HSE06 run on CdHg3O4 in Pm-3m (remark: doubtful: the cell and its end members may not have kept one structure) finished: E_mix (ref. CdO and HgO, both Fm-3m) = 6.460 meV atom⁻¹